Simulation summary

| Formula | Space group | System | Functional | Remark | Result |
|---|---|---|---|---|---|
| short-circuited Hf(0001)/wurtzite ZnO(0001)/Hf(0001) capacitor | - | 8 cation planes thick, hcp Hf strained to fit the film, single domain, planes counted from the interface that the polarization points away from | r2SCAN+rVV10 | not checked against measurements; an interface reacted | layer-resolved density of states at EF for cation layer 7 0.0082 per eV per cation; layer-resolved density of states at EF for cation layer 8 0.027 per eV per cation |
| boundary diffusion of F in fcc Ir along the Σ11 (113)[1-10] symmetric tilt boundary | - | - | DFT (PBEsol) | the same calculation in r2SCAN missed its lab check | substitutional F energy relative to the most stable F site there 0.00 eV; energy of the F–vacancy complex on Ir sites above the most stable F configuration there 0.76 eV; relative energy of interstitial F, referenced to the most stable F state there 2.27 eV |
| β-Si₃N₄ | #176 | defect pair of a Mg atom occupying a Si lattice site and a Ge atom occupying a Si lattice site, charge -1, spin 1/2, about Cs symmetry, nucleus: Si with 4 N at 1.72 to 1.74 Å, 3.41 Å from the atom with the most spin, mean of 2 alike | hybrid DFT (HSE06) | the isotropic part lacks core polarization | smallest-magnitude principal value of the ²⁹Si hyperfine tensor 2.80 MHz; median-magnitude eigenvalue of A(²⁹Si) 4.06 MHz; largest-magnitude principal component of A(²⁹Si) 4.13 MHz |
| amorphous oxide of Ga and Zn in the atomic ratio 5:1 | - | O atom (bonded to 3 Ga at 1.87 to 2.04 Å), defect-free, melt-quenched sample 5 | r2SCAN with semicore states | such values missed their lab check; a learned potential made the glass | oxygen-17 quadrupolar coupling C_Q 4.75 MHz |
| amorphous oxide with a metal composition of In:Ga:Zn = 1:4:1 | - | O atom (neighbours Ga at 1.85 Å (which has 4 O), Ga at 1.86 Å (4 O), Ga at 1.97 Å (5 O)), undefected host, quenched structure no. 2, broadening width 1 eV, energies corrected to reproduce the experimental peak in ZnO | LAK with a full core hole on r2SCAN geometries | not checked against measurements; a learned potential made the glass | oxygen K-edge photoabsorption cross section at peak 1 of 3 1.13 Mb; O K-edge absorption cross section at the 2nd of 3 peaks 0.76 Mb; σ_abs at the 3rd of 3 O K-edge peaks 0.67 Mb |
| free-standing α-Al₂O₃ in the corundum structure (R-3c, (01-12) slab, thickness = 8 cation layers) | - | indexed on a 4.8 × 4.8 × 13.0 Å cell, 2×2 cell, bare, 2 Mg for Al and 1 O vacancy per 97 Å² cell, dopants in the outermost cation layer | PBEsol on r2SCAN+rVV10 geometries | the same calculation in r2SCAN+rVV10 missed its lab check | dopant segregation energy referenced to the mid-film site, negative when segregation is favored -1.205 eV per Mg |
| Os | #194 | mode I cleavage on (0001), fracture between adjacent planes of atoms initially 2.16 Å apart | DFT (r2SCAN) | - | dangling-bond density of the as-cut surface 46.2 per nm²; constrained (uniaxial-strain) modulus M normal to the plane 882 GPa |
| reaction Co(iPr-dad)2(g) + 2 SiH3Cl(g) → CoSi2(s) + 2 iPr-dad(g) + 2 H2(g) + 2 HCl(g) | - | iPr-dad: 1,4-diisopropyl-1,4-diazabutadiene | rev-vdW-DF2 | this method missed its lab check, putting depositions too far uphill | electronic energy change of the reaction, ΔE 0.28 eV; ΔG_rxn (200 °C, each gas at 1 bar) -1.79 eV; ΔG_rxn (300 °C, each gas at 1 bar) -2.18 eV; ΔG_rxn (400 °C, each gas at 1 bar) -2.58 eV |
| amorphous oxide of In and Zn in the atomic ratio 1:3 | - | O atom (of a hydroxyl; neighbours Zn at 2.05 Å (which has 4 O), In at 2.23 Å (6 O), In at 2.27 Å (4 O); H at 0.974 Å; 0.97 Å from the defect) at interstitial H (charge -1; as a hydroxyl; nearest metals In at 2.6 Å, Zn at 2.7 Å, In at 2.7 Å, Zn at 2.9 Å and Zn at 2.9 Å) | HSE06 on r2SCAN geometries | such values missed their lab check; a learned potential made the glass; it may ionize in a larger cell; metals trap two of the electrons, and in HSE06 such forms are almost never as stable as charge +1; includes a lasting rearrangement of the glass | oxygen-17 quadrupolar coupling C_Q -5.85 MHz; asymmetry parameter of the nuclear quadrupole interaction 0.23 |
| w-AlN | - | defect pair of a vacancy on the N sublattice and a Ga atom occupying an Al lattice site, net magnetization 0 μB (q = +1), 1 μB (q = 0) | DD-r2SCAN | - | trap level Et − Ev (+1/0) 4.56 eV; trap depth Ec − Et (+1/0) 2.08 eV |
| amorphous oxide of Ga and Zn in the atomic ratio 1:2 | - | O atom (bonded to 1 Ga and 2 Zn; to 2 Ga and 1 Zn without the defect; 3.77 Å from the defect) at interstitial H (charge -1; as a hydroxyl; nearest metals Zn at 2.2 Å, Zn at 2.4 Å, Zn at 2.4 Å, Zn at 2.5 Å and Zn at 2.6 Å) | DFT (r2SCAN) | not checked against measurements; a learned potential made the glass; metals trap two of the electrons, and in HSE06 such forms are almost never as stable as charge +1; includes a lasting rearrangement of the glass; without the cell's charged background, about 0.2 eV higher per unit of positive charge; with the core hole its sign may differ | initial-state chemical shift of the O 1s binding energy from its mean in the defect-free film -0.74 eV; initial-state chemical shift of the O 1s XPS binding energy from the same atom's defect-free value -0.99 eV |
| reduced-density amorphous InGaZnO₄ (ρ = 4.75 g cm⁻³) | - | O atom (of a hydroxyl; neighbours Ga at 2.04 Å (which has 5 O), In at 2.26 Å (5 O), In at 2.42 Å (6 O); H at 0.976 Å; 0.98 Å from the defect) at interstitial H (charge +1; as a hydroxyl; nearest metals Ga at 2.5 Å, In at 2.8 Å, In at 2.9 Å, In at 3.0 Å and In at 3.0 Å) | LAK with a full core hole on r2SCAN geometries | such values missed their lab check; a learned potential made the glass; includes a lasting rearrangement of the glass | O K-edge XAS onset shift vs. the same atom in the defect-free structure 1.92 eV; shift of the intensity-weighted mean energy of the O K-edge absorption vs. the same atom with the defect absent 0.91 eV |